Calculations on the gas-phase ion-pair formation e⁻ + SiF(NMe2)2 → SiF(NMe2)⁺ + NMe2⁻ + e⁻ with B2GP-PLYP-D3(BJ)//ωB97X-D3(BJ) (remark: not checked against measurements) yield a thermochemical threshold at 0 K of 10.22 eV. Calculations on substitutional Cr in Ag with DFT-r2SCAN (remark: the same calculation in PBEsol missed its lab check) yield an isotropic elastic dipole (positive for lattice expansion) of -0.4 eV. With r²SCAN+rVV10, we obtain for a gain peak (mostly the symmetric N-H stretch of weakly hydrogen-bonded NH2 bonded to Al; the lower in wavenumber of 2 such) in the infrared difference spectrum (after less before, reacting groups only, field normal to the surface, 20 cm-1 line width) of the step N-H* + MoO2Cl2 → N-MoO2Cl* + HCl on AlN(10-10) with all Al on-top sites singly occupied by NH2 and all N on-top sites by H (computational cell 0.9 nm² in area) (remark: the product may have lower forms) a harmonic frequency of 3434 cm-1. With rev-vdW-DF2, we obtain for the reaction C2H4* → CH2CH* + H* on Si-terminated C54-TiSi2(111) (remark: this method missed its lab check) a forward barrier Ea,fwd, referenced to the adsorbed reactant of 0.69 eV and an ETS − E(gas-phase reactant) of -0.16 eV.